At the r2SCAN+SOC level, CoLaP [I4_1md] shows a local orbital moment on La for spin quantisation along the c axis of -0.015 μB and an orbital moment per La atom (M ∥ a) of -0.016 μB. At the r2SCAN with HSE06 band edges level, interstitial W in La2W2O9 [P-1] (in the growth that favours it most) shows a charge-state +6 formation energy (E_F at the VB maximum) of -14.68 eV, a charge-state +5 formation energy (E_F at the VB maximum) of -12.52 eV, a charge-state +3 formation energy (E_F at the VB maximum) of -7.15 eV, a charge-state +2 formation energy (E_F at the VB maximum) of -4.03 eV, a charge-state +1 formation energy (E_F at the VB maximum) of -0.37 eV and a charge-state 0 formation energy (E_F at the VB maximum) of 3.36 eV.